Computed values

beta-TeO2 (Pbca), tellurium-site tin
functional: r²SCAN+rVV10 with HSE06 band edges
remark: further charges may be stable
emission linewidth at room temperature for hole capture by the -2 charge state: 0.60 eV

scheelite-type YVO4, (001) surface plane, outermost layer 2 O, subsurface YV
functional: r2SCAN
outward displacement of the outermost O atoms relative to the slab centre: -0.02 Å

perovskite Sc3AlN, neutral aluminum vacancy, under aluminum-rich conditions
functional: r2SCAN
ΔEf without atomic relaxation: 4.13 eV

Ca6MgAl (I4/mmm), (101) surface plane, outermost layer half a plane of Mg, subsurface Ca
functional: r2SCAN
outward displacement of the outermost Mg atoms relative to the slab centre: -0.04 Å

MgIr3Si7 (R-3c), (11-23) surface plane, outermost layer Mg, subsurface Si
functional: r2SCAN
E_vac − EF: 4.38 eV

tetragonal BaO2 (I4/mmm), (001) surface, ending in O over Ba, from the bulk band edges
functional: r2SCAN
VBM depth below vacuum: 4.58 eV

Cs2PdBi2 (Cmcm), (110) surface plane, outermost layer Cs, subsurface Bi and Cs
functional: r²SCAN+rVV10
half the trace of the surface stress tensor (tensile positive): 0.3 N/m

W7MoSe16 (P-6m2), molybdenum-site niobium
functional: r²SCAN+rVV10 with HSE06 band edges
trap level Et − Ev (−1/0): 0.09 eV
trap depth Ec − Et (−1/0): 1.39 eV

InTeSe3 (P21/m), (001) surface plane, outermost layer Se, subsurface Te
functional: r²SCAN+rVV10
surface energy σ: 0.31 J/m^2

RuSi4P4 (P1)
functional: r2SCAN
NN Si–P separation: 2.22 Å
NN Ru–Si separation: 2.34 Å

Y2In (P63/mmc), (11-20) surface plane, outermost layer Y2In, subsurface Y2In
functional: r2SCAN
surface energy σ: 0.95 J/m^2

Co2Te3Se (C2/m)
functional: r²SCAN+rVV10
single-layer thickness (outermost atoms, center to center): 3.40 Å
layer-to-layer distance in the crystal: 5.49 Å
minimum interatomic separation between neighbouring layers: 3.49 Å